Calculations on BaPtGeSi2 (I4mm) with r²SCAN yield a Ba-5d N(EF) per eV per Ba atom of 0.19, a Pt-5d N(EF) per eV per Pt atom of 0.21, a Ge-4s N(EF) per eV per Ge atom of 0.019, a Ge-4p N(EF) per eV per Ge atom of 0.33 and a Si-3p N(EF) per eV per Si atom of 0.30.
Calculations on Y2Ni3AuGa4 (P-4m2) with r²SCAN yield an average partial charge on yttrium by Bader partitioning of 1.75 e, an average partial charge on nickel by Bader partitioning of -0.68 e, an average partial charge on gold by Bader partitioning of -1.09 e and an average partial charge on gallium by Bader partitioning of -0.09 e.
With r²SCAN, we obtain for Ta6W5Fe (Immm) a formation enthalpy of -0.07 eV atom⁻¹.
Calculations on Gd2H4Se (R-3m) with r²SCAN yield a conduction-band effective mass of 1.80 m₀.
Calculations on Zn4Ga5Al2 (Immm) with r²SCAN yield a R at λ = 450 nm of 87 %, a R at λ = 550 nm of 86 %, a R at λ = 633 nm of 85 % and a R at λ = 650 nm of 85 %.
With r²SCAN, we obtain for NaBS2O8 (P2/c) a zz component of the Na electric-field-gradient tensor in its principal axis system of -0.78 ×10²¹ V/m², a Na-site field-gradient asymmetry parameter of 0.09, an absolute value of the nuclear quadrupole coupling constant of sodium of 1.95 MHz, a maximum sodium nuclear quadrupole resonance (NQR) frequency of 0.977 MHz, a zz component of the B electric-field-gradient tensor in its principal axis system of 0.28 ×10²¹ V/m² and a B-site field-gradient asymmetry parameter of 0.24.
Calculations on Ni6Pd5Pt (Immm) with r²SCAN yield a local magnetic moment on Pt of 0.44 μ_B.
With r²SCAN+rVV10, we obtain for C8H18Cl4Si2 (P-1) a conduction-band effective mass at 4° from [101] of 0.65 m₀, a conduction-band effective mass at 24° from [011] of 3.8 m₀ and a conduction-band effective mass at 26° from [11−1] of 7.1 m₀.